| compound | space group | system | lab value | theory | remark | result |
|---|---|---|---|---|---|---|
| rutile germania | - | Mg incorporated on the Ge sublattice, 1 in 8 | - | PBEsol | doubtful | substitutional energy 1.83 eV |
| MgY2S3 | P-3m1 | neutral S vacancy (next to 6 Y), 24-atom cell, from the pure elements | - | SevenNet-l3i5 (machine-learned potential) | - | ΔE$_{f}$ 4.15 eV |
| CaNi$_{2}$P$_{2}$O$_{8}$ | R-3 | Ba incorporated on the Ca sublattice, 1 in 4 | - | PBEsol | - | substitutional energy -0.84 eV |
| In$_{5}$AlP$_{2}$As$_{4}$ | P3m1 | neutral As vacancy (site 4 of 4), 48-atom cell, from the pure elements | - | PET-OMat-S (machine-learned potential) | - | ΔE$_{f}$ 2.27 eV |
| scheelite-type strontium molybdate | - | Ti incorporated on the Sr sublattice, 1 in 8 | - | PBEsol | - | calculated largest energy gap near the Fermi level 3.114 eV; calculated energy gap between occupied and unoccupied states 0.037 eV |
| ReSSe | I-4m2 | neutral Re vacancy, 24-atom cell | - | r2SCAN | - | mean outward NN displacement Δr around the defect -0.008 Å; largest atomic shift in the host crystal 0.226 Å |
| TaMoSe$_{4}$ | - | Cl incorporated on the Se sublattice (next to 3 Ta) in a sheet, 1 in 24 | - | r2SCAN+SOC | - | electron work function 5.21 eV |
| SrIrBN | P4/nmm | P incorporated on the N sublattice, 1 in 8 | - | r2SCAN | - | unit-cell edge length a 3.819 Å; unit-cell parameter c 8.134 Å; average distance from the impurity site to its closest neighbour 1.901 Å; volume change per atom 3.429 % |
| chalcopyrite copper aluminum telluride | - | Ni incorporated on the Cu sublattice, 1 in 8 | undoped CuAlTe2 (I-42d): band gap = 2.06 eV | vdW-DF2 | doubtful | calculated largest energy gap near the Fermi level 0.820 eV; calculated energy gap between occupied and unoccupied states 0.000 eV |
| Cd$_{4}$SiSe$_{6}$ | Cc | Al incorporated on the Si sublattice, 1 in 4 | - | r2SCAN | - | substitutional energy 0.28 eV |
| hafnium trialuminide | Fmmm | - | HfAl3 (I4/mmm): band gap = 0 eV (metallic, no gap) | LDA | - | calculated E$_{g}$ 0.00 eV |
| PdPt$_{3}$Ge$_{2}$ | Pmc2$_{1}$ | neutral Pt vacancy (site 3 of 3), 24-atom cell | - | PBEsol | - | density of states within about 0.4 eV of the Fermi energy 0.223 states/eV per atom |